DFT (r2SCAN) predicts that Y3Ru2Pt (P4/mmm) has an Im ε$_{inter}$ at ħω = 3 eV of 11 and an Im ε$_{inter}$ at ħω = 5 eV of 8.7. DFT (r2SCAN) gives Ca$_3$Pd$_2$ (R$\bar{3}$, #148) an Im ε$_{inter}$ at ħω = 0.5 eV of 70, an Im ε$_{inter}$ at ħω = 0.75 eV of 48, an Im ε$_{inter}$ at ħω = 1 eV of 34, an Im ε$_{inter}$ at ħω = 1.25 eV of 26, an Im ε$_{inter}$ at ħω = 1.5 eV of 17 and an Im ε$_{inter}$ at ħω = 2 eV of 8.6.